{"formula": "cubic Sc6Zn2CO", "sg": "Fm-3m, no. 225", "xc": "r2SCAN meta-GGA", "remark": "doubtful: the cell and its end members may not have kept one structure", "mixing energy relative to Sc3ZnO and Sc3ZnC in the Pm-3m structure [meV/atom]": -47.16}